According to DFT (r2SCAN), tetragonal Cd2GaTaN4 in I-4 has a cell volume per atom of 14.2 Å³ per atom.